DFT results

| formula | space group | experiment | functional | result |
|---|---|---|---|---|
| AuScF₄ | Imma | - | HSE06 | computed band gap 2.6 eV |
| GeSbH₄Cl₃ | P1 | - | r2SCAN+D4 | cell volume per atom 20 A^3/atom |
| BaPt₄B₄ | I4/m | - | r²SCAN | computed band gap 0.0 eV |
| manganese(II) oxide | Pbca | MnO (Fm-3m): ordered moment = 5 μB (for Mn, neutron diffraction) | PBE+U | max. atomic moment 4.03 Bohr magnetons; μ_0M 0.00 T; energy by which FM order is favored over the best competing order -108 meV per magnetic atom |
| BaRh₂Ga | P6₃/mmc | - | r2SCAN+rVV10 | magnetic moment 0.0 Bohr magnetons per atom |
| Cm₂O₂(CN₂) | P3̄m1 | - | r²SCAN | max. atomic moment 6.36 Bohr magnetons; μ_0M 0.00 T; energy by which FM order is favored over the best competing order -24 meV per magnetic atom |
| TlMgGaO₄ | R3m | - | r²SCAN | computed band gap 1.5 eV |
| zirconium nitride iodide | P3̄m1 | ZrNI (FeOCl type, Pmmn): density = 5.31 g/cm³ (X-ray density, X-ray powder diffraction) | r2SCAN+rVV10 | density 5.84 g/cm³; decomposition energy (negative if stable) 24 meV per atom; E_coh per atom 5.72 eV atom⁻¹ |
| CuMg2O3 | C2/c | - | r²SCAN | ΔH_f -2.2 eV atom⁻¹ |
| MgMnSn | P4/nmm | - | r2SCAN+rVV10 | magnetic moment 0.0 Bohr magnetons per atom |
| FeNbI₆ | C2 | - | r2SCAN+U+rVV10 | cell volume per atom 36 A^3/atom |
| beryllium phosphorus nitride | I4̄2d | - | PBE | elastic shear modulus 168 GPa; elastic modulus (E) 409 GPa |
| NaMnCr₃S₆ | C2 | - | HSE06 | computed minimum direct band gap 1.94 eV; density 3.56 g/cm³ |
| Cs2KLuF6 | Fm-3m | - | HSE06 | ΔH_f -3.4 eV atom⁻¹ |
| Mn₂PdPt₂ | I4mm | - | PBE | magnetic moment 0.0 Bohr magnetons per atom |
| 2H-tantalum diselenide | - | density = 8.66 g/cm³ (2H) | optB86b-vdW | density 8.60 g/cm³; N(E_F) 0.86 per eV per atom |
| Ag₃F₁₃ | P1̄ | - | PBE | density 3.38 g/cm³; decomposition energy (negative if stable) 58 meV per atom; E_coh per atom 2.13 eV atom⁻¹ |
| Li₂CoSn | F4̄3m | - | PBE | magnetic moment 0.0 Bohr magnetons per atom |
| Co₃NiB₄ | Pm | - | r²SCAN | magnetic moment 0.0 Bohr magnetons per atom |
| LaMgCu₂ | P6₃/mmc | - | PBE | magnetic moment 0.0 Bohr magnetons per atom |
| FeRuTa₂O₈ | Imm2 | - | r2SCAN+U | computed minimum direct band gap 0.48 eV |
| CsNaBe₂O₃ | Cm | - | r2SCAN+rVV10 | density 3.45 g/cm³; decomposition energy (negative if stable) 52 meV per atom; E_coh per atom 4.90 eV atom⁻¹ |
| Cs₄NiAu₃O | Cm | - | PBE | max. atomic moment 1.14 Bohr magnetons; μ_0M 0.00 T; magnitude of the spin polarization at the Fermi level 1 %; energy by which FM order is favored over the best competing order -1 meV per magnetic atom |
| LiCuMnS₂ | P2/m | - | PBE | max. atomic moment 3.58 Bohr magnetons; μ_0M 0.00 T; energy by which FM order is favored over the best competing order -371 meV per magnetic atom |